At the r2SCAN with HSE06 band edges level, an interstitial Ru atom (Ruᵢ) in B-Nb₂O₅ (remark: a lower state may be missing; less sure for a partly filled d or f shell; an unsure finite-size correction; a charge may not be stable; the host's gap is unsure) shows a transition level above valence band (+5/+4) of 1.74 eV, a transition level below conduction band (+5/+4) of 2.32 eV, a transition level above valence band (+4/+3) of 1.94 eV and a transition level below conduction band (+4/+3) of 2.12 eV.

At the DD-RSH-CAM level, a Ga dopant on an Y site (Ga_Y) in monoclinic YAl₃N₄ in Cm (ordered phase of the alloy) (remark: the carriers may be the host's own; a charge may not be stable) shows a transition level above valence band (+2/+1) of 0.44 eV and a transition level below conduction band (+2/+1) of 3.82 eV.

At the G₀W₀@r2SCAN + r2SCAN relaxation energies level, interstitial C in Al7BN8 in Cm (an ordered alloy) (remark: a lower state may be missing; the host's gap may be too narrow; not converged with the cell's size; not checked against measurements) shows a transition level above valence band (+2/0) of 2.87 eV, a transition level above valence band (0/-1) of 3.91 eV and a transition level above valence band (-1/-2) of 4.11 eV.

According to rev-vdW-DF2, Nb_B in free-standing monolayer h-BN (remark: such values missed their lab check) has a transition level above valence band (+2/+1) of -1.58 eV, a transition level relative to the vacuum level (+2/+1) of -7.55 eV, a transition level above valence band (+1/0) of 1.32 eV and a transition level relative to the vacuum level (+1/0) of -4.65 eV.

At the HSE06 hybrid DFT level, a Re dopant on a Si site (Re_Si) in beta-Si₃N₄ (N↑ − N↓ equivalent to 0 μB at q = -1 and 1 μB at q = -2, higher-lying local minimum at q = -2) (remark: one charge is never the lowest (negative U)) shows a transition level above valence band (-1/-2) of 4.99 eV and a transition level below conduction band (-1/-2) of 0.78 eV.

At the G₀W₀@r2SCAN + r2SCAN relaxation energies level, a F dopant on a C site (F_C) in 4H-SiC (site 2b, first coordination shell 4 × Si, average site–Si distance 1.88 Å) (remark: a charge may not be stable; the host's gap may be too narrow; not converged with the cell's size; not checked against measurements) shows a transition level above valence band (+2/+1) of 1.30 eV and a transition level above valence band (0/-1) of 3.13 eV.

According to HISS, an interstitial Ir atom (Irᵢ) in α-Al₂O₃ (total magnetic moment 0 μB for q = +1 and 1 μB for q = 0) (remark: one charge is never the lowest (negative U); this method missed its lab check) has a transition level above valence band (+1/0) of 6.26 eV and a transition level below conduction band (+1/0) of 3.18 eV.

At the G₀W₀@r2SCAN + r2SCAN+rVV10 relaxation energies level, Cr on Mo's site in 2H-MoSe2 in P63/mmc (remark: a lower state may be missing; less sure for a partly filled d or f shell; not converged with the cell's size; not checked against measurements) shows a transition level above valence band (0/-1) of 1.17 eV.

At the DD-r2SCAN level, a Fe dopant on a Hf site (Fe_Hf) in monoclinic HfO₂ (most favourable atomic arrangement for each defect charge) (remark: not checked against measurements) shows a transition level above valence band (-1/-2) of 4.17 eV, a pressure coefficient of the transition level's height above the valence band (-1/-2) of 35 meV/GPa and a pressure coefficient of the transition level's depth below the conduction band (-1/-2) of -27 meV/GPa.

According to HSE06 hybrid DFT, a vacancy of Mg next to interstitial H in MgO in Fm-3m (in its lowest form at each charge) (remark: not checked against measurements) has a transition level above valence band (0/-1) of 0.73 eV, a pressure coefficient of the transition level's height above the valence band (0/-1) of 4 meV/GPa and a pressure coefficient of the transition level's depth below the conduction band (0/-1) of 61 meV/GPa.

According to r2SCAN meta-GGA, nitrogen substituting for oxygen in amorphous gallium zinc oxide with Ga:Zn = 1:1 (threefold O site in the pristine host, with Ga at 1.79 Å and Zn at 1.90 and 1.95 Å) (remark: a learned potential made the glass; not checked against measurements, and a related check on crystals missed; one site in one model; includes a lasting rearrangement of the glass) has a transition level above valence band (+1/-1) of 0.76 eV.

According to r2SCAN with HSE06 band edges, a Mo dopant on an Y site (Mo_Y) in cubic Y₂O₃ (at the 8a Wyckoff position with 6 O nearest neighbours, average distance 2.28 Å) (remark: less sure for a partly filled d or f shell; the host's gap may be too narrow) has a transition level above valence band (+3/+2) of 2.08 eV, a transition level below conduction band (+3/+2) of 3.58 eV, a transition level above valence band (+2/+1) of 2.77 eV, a transition level below conduction band (+2/+1) of 2.88 eV, a transition level above valence band (+1/0) of 3.31 eV and a transition level below conduction band (+1/0) of 2.34 eV.

According to r2SCAN meta-GGA, a Sb dopant on a Si site next to a vacancy on the Ge sublattice (Sb_Si–V_Ge) in zincblende Si₀.₅Ge₀.₅ (chemically ordered alloy, total spin moment of 1 μ_B in the 0 charge state and 0 μ_B in the -1 charge state) (remark: the same atoms are lower as another defect; may be a broken-symmetry spin state; it has rearranged away from the named sites; this method missed its lab check) has a transition level above valence band (0/-1) of 0.47 eV and a transition level below conduction band (0/-1) of 0.30 eV.

At the r2SCAN with HSE06 band edges level, an As dopant on an O site (As_O) in triclinic ordered Hf₀.₅Zr₀.₅O₂ in P1̄ (ordered alloy, 2i site coordinated by 1 Hf, 2 Zr and 1 O, mean distance 2.20 Å) (remark: the host's gap may be too narrow; this method missed its lab check) shows a transition level above valence band (+3/+1) of 2.67 eV, a transition level below conduction band (+3/+1) of 2.71 eV, a transition level above valence band (+1/-1) of 3.42 eV and a transition level below conduction band (+1/-1) of 1.96 eV.

According to DD-RSH-CAM, an interstitial Fe atom (Feᵢ) in tetragonal ordered Ge₀.₂₅Si₀.₇₅ in P4̄m2 (ordered phase of the alloy) (remark: a lower state may be missing; less sure for a partly filled d or f shell; a charge may not be stable; this method missed its lab check) has a transition level above valence band (+2/+1) of 0.17 eV and a transition level below conduction band (+2/+1) of 0.72 eV.

According to DD-r2SCAN, a vacancy on the Ga sublattice next to an interstitial H atom (V_Ga–Hᵢ) in monoclinic InGaZnO₄ in P2/m (cation-ordered structure, total magnetic moment 1 μB for q = -1 and 0 μB for q = -2) (remark: one charge is never the lowest (negative U)) has a transition level above valence band (-1/-2) of 1.92 eV and a transition level below conduction band (-1/-2) of 2.16 eV.

According to DD-RSH-CAM + a hydrogenic model with r2SCAN's band mass, an interstitial Al atom (Alᵢ) in molybdenite (MoS₂) in P6₃/mmc (remark: a lower state may be missing; this method missed its lab check) has a transition level above valence band (+1/0) of 1.38 eV and a transition level below conduction band (+1/0) of 0.09 eV.

According to rev-vdW-DF2, isolated S adatom on an unsupported 1T-HfS₂ monolayer (remark: such values missed their lab check) has a transition level above valence band (+2/0) of -0.34 eV, a transition level below conduction band (+2/0) of 1.56 eV, a transition level relative to the vacuum level (+2/0) of -6.86 eV, a transition level above valence band (0/-2) of 1.42 eV, a transition level below conduction band (0/-2) of -0.20 eV and a transition level relative to the vacuum level (0/-2) of -5.09 eV.

At the r2SCAN+rVV10 level, the antimony adatom defect on an unsupported β-phase antimonene monolayer (remark: such values missed their lab check) shows a transition level above valence band (+1/0) of -0.33 eV, a transition level below conduction band (+1/0) of 1.83 eV, a transition level relative to the vacuum level (+1/0) of -5.40 eV, a transition level above valence band (0/-1) of 1.17 eV, a transition level below conduction band (0/-1) of 0.33 eV and a transition level relative to the vacuum level (0/-1) of -3.90 eV.

According to HSE06 hybrid DFT, an adatom of H on free-standing monolayer WS2 (2H) under 4% biaxial tension (remark: a shallow level, mostly set by the cell's size; depends on the cell's size; the same atoms are lower as another defect; such values missed their lab check) has a transition level above valence band (+1/0) of 0.88 eV, a transition level below conduction band (+1/0) of 0.50 eV and a transition level relative to the vacuum level (+1/0) of -5.01 eV.

According to dielectric-dependent range-separated hybrid r2SCAN, Re on W's site beside O on Se's site in free-standing monolayer 2H-WSe2 (remark: such values missed their lab check) has a transition level above valence band (+1/0) of 1.34 eV, a transition level below conduction band (+1/0) of 1.23 eV, a transition level relative to the vacuum level (+1/0) of -4.42 eV, a transition level above valence band (0/-1) of 2.27 eV, a transition level below conduction band (0/-1) of 0.31 eV and a transition level relative to the vacuum level (0/-1) of -3.50 eV.

According to dielectric-dependent range-separated hybrid r2SCAN, P on Te's site in free-standing monolayer GaTe (remark: such values missed their lab check) has a transition level above valence band (0/-1) of 1.22 eV, a transition level below conduction band (0/-1) of 1.61 eV and a transition level relative to the vacuum level (0/-1) of -4.87 eV.

At the DD-RSH-CAM + a hydrogenic model with r2SCAN's band mass level, an As dopant on a Te site (As_Te) in tellurobismuthite (Bi₂Te₃) (site 6c, coordination 3 Bi + 2 Te, d_mean = 3.36 Å) (remark: spin-orbit coupling matters here, and is left out; this method missed its lab check) shows a transition level above valence band (0/-1) of 0.00 eV and a transition level below conduction band (0/-1) of 0.70 eV.

At the HISS level, an Au substitutional next to a Te substitutional (Au_Si–Te_Si) in diamond cubic Si in Fd3̄m (total magnetic moment 2 μB for q = +1 and 1 μB for q = 0) (remark: the spin is unsure; this method missed its lab check) shows a transition level above valence band (+1/0) of 0.63 eV and a transition level below conduction band (+1/0) of 0.79 eV.